Computed values

At the r²SCAN+rVV10 level, ferroelectric t-BaTiO3(001) (P4mm) between (001)-oriented platinum plates with no voltage across them (17 cation planes thick, ending in BaO, fcc Pt strained to fit the film, abrupt single-domain model, with La in place of all the outermost cations at its top interface, polarized away from the top interface, reached by spontaneous reversal from the opposite polarity, planes counted from the interface that the polarization points away from) (remark: not checked against measurements) shows an average Bader charge of the cations in cation plane 7 of 1.56 e, an average Bader charge of the cations in cation plane 8 of 2.29 e, an average Bader charge of the cations in cation plane 9 of 1.56 e, an average Bader charge of the cations in cation plane 10 of 2.29 e, an average Bader charge of the cations in cation plane 11 of 1.56 e and an average Bader charge of the cations in cation plane 12 of 2.28 e.